DFT results

RuCaO$_{4}$ (I4$_{1}$/a, #88) ((001)-plane biaxial strain: +1%) was studied in r²SCAN, where its calculated minimum direct band gap equals 0.898 eV.
Within vdW-DF3-opt1, Pb4MgS3Se2 (I4mm) is found to have a calculated minimum direct band gap of 0.614 eV.